Computed values

Calculations on WIrGa in F-43m with r2SCAN+D4 yield a V/N of 17.0 A^3/atom. Calculations on PBr4Cl3 in P21/m with r2SCAN+D4 yield a V/N of 32.0 A^3/atom. With r2SCAN+D4, we obtain for ScAsO3 in R3m a theoretical direct band gap of 4.88 eV. With r²SCAN, we obtain for Cs3CuAu2Sb2 in C2/m a ΔH_f of -0.49 eV per atom. Calculations on Mg3Ti4V2N9 in I41/a (no spin) with r²SCAN yield a ΔH_f of -1.52 eV per atom. Calculations on Hg3S2Cl2 in C2/m with r²SCAN yield a density of 6.40 g cm⁻³, an energy relative to the most stable decomposition products of 19 meV/atom and a cohesive energy E_c of 1.94 eV per atom. Measurements on Hg3S2Cl2 (corderoite, I213) find a density of 6.827 g/cm³ (from X-ray cell). With r²SCAN, we obtain for Cs2IrO3 in Immm a ΔH_f of -1.25 eV per atom. Calculations on CsScO2 in C2/c with r²SCAN yield a ΔH_f of -2.74 eV per atom.